Computed values

1. Zr2NiRhCu2In2 [P-4m2]: r2SCAN average interband ε₂ between 800 and 2500 nm 28
2. V2Ni6Pt [C2/m]: r2SCAN free-carrier plasma energy without interband screening 2.95 eV, lowest of the three principal unscreened plasma energies 2.46 eV, lowest bulk plasmon energy 11.61 eV, −ε1/ε2 at 633 nm 0.16, αs (opaque sample) 32 %, visible light transmittance of a 10 nm film 9 %
3. Sr2Pt4InGe3 [P-4m2]: r2SCAN reflectance at a wavelength of 450 nm 51 %, reflectance at a wavelength of 550 nm 61 %, reflectance at a wavelength of 633 nm 62 %, reflectance at a wavelength of 650 nm 61 %
4. Pb2Pt3O8 [C2/m]: r2SCAN + SOC spin-splitting energy ΔE (VB) 0.00 meV, VB spin-splitting coefficient α 0.00 eV Å, conduction band spin-splitting energy 0.00 meV, conduction-band spin-splitting coefficient α 0.00 eV Å
5. TiCuSn2 [P4/nmm]: r2SCAN lightness (L*) 80, a* value 1, b* 2, chroma C* 2
6. NiMn2I6 [C2/m]: r2SCAN+U+rVV10 local magnetic moment on Ni -1.54 μB, local magnetic moment on Mn 4.61 μB
7. C14H22I2N2O4PtS2 [P-1]: r2SCAN+rVV10 absolute value of eQV_zz/h at the sulfur nucleus 33.5 MHz, highest nuclear quadrupole resonance frequency of sulfur 17.2 MHz, EFG Vzz (I) 61.8 ×10²¹ V/m², asymmetry parameter of the electric field gradient at I 0.11, absolute value of eQV_zz/h at the iodine nucleus 1029 MHz, highest nuclear quadrupole resonance frequency of iodine 308 MHz
8. PbUBr6 [C2/c]: HSE06 computed bandgap energy 2.8 eV
9. KCu2H3 [Cmcm]: r2SCAN hole effective mass along the c axis 0.54 m_e, hole effective mass along the a axis 2.9 m_e, b-axis hole effective mass 5.2 m_e
10. Co(CH4N2S)2(SCN)2 [P-1]: r2SCAN+rVV10 electron effective mass me* at 9° from c 14 m_e, effective mass of electrons (15° from the normal to the a–c plane) 48 m_e
11. CaLa2CoBi [P4/mmm]: r2SCAN+rVV10 average volume per atom 29 Å^3/atom
12. RbTl2YI6 [R3]: r2SCAN+rVV10 computed lowest direct bandgap 3.36 eV, computed energy gap including spin-orbit interaction 3.06 eV